First-principles data

r2SCAN predicts that orthorhombic CsLiLa2O4 [Cmcm] has an absolute value of the nuclear quadrupole coupling constant of lithium of 0.190 MHz, a highest-frequency Li NQR line of 0.096 MHz, a principal component of the electric field gradient at the lanthanum site of 6.53 ×10²¹ V/m², a La quadrupolar asymmetry parameter ηQ of 0.76, an absolute value of the nuclear quadrupole coupling constant of lanthanum of 32.5 MHz and a highest-frequency La NQR line of 6.54 MHz.
r2SCAN gives BaIrZnGa2 [P4/mmm] a 11 component of the elastic stiffness tensor in Voigt notation of 223 GPa, a 12 component of the elastic stiffness tensor in Voigt notation of 23.0 GPa, a 13 component of the elastic stiffness tensor in Voigt notation of 16.9 GPa, a 33 component of the elastic stiffness tensor in Voigt notation of 199 GPa, a 44 component of the elastic stiffness tensor in Voigt notation of 22.9 GPa and a 66 component of the elastic stiffness tensor in Voigt notation of 25.1 GPa.
r²SCAN+rVV10 gives rhombohedral CsCmS2 [R-3m] an electron band mass of 0.53 m_e.
r²SCAN+rVV10 predicts that hexagonal Sr6PdBi2 [P-62m] has a g(EF) of 0.40 per eV per atom.